Simulation summary

r2SCAN run on orthorhombic Y3SbS6 (Cmc21, no. 36), 121Sb Mössbauer spectroscopy finished: Sb Mössbauer isomer shift with respect to InSb = -7.12 mm/s, Sb quadrupole interaction eQV_zz = 3.72 mm/s, electric field gradient (EFG) Vzz at antimony nuclei = -8.48 ×10²¹ V/m², EFG asymmetry parameter η at the Sb site = 0.22
r2SCAN run on monoclinic Na2SbB3O8 (P21/c, no. 14), 121Sb Mössbauer spectroscopy finished: Sb Mössbauer isomer shift with respect to InSb = 8.51 mm/s, Sb quadrupole interaction eQV_zz = 4.55 mm/s, electric field gradient (EFG) Vzz at antimony nuclei = -10.4 ×10²¹ V/m², EFG asymmetry parameter η at the Sb site = 0.31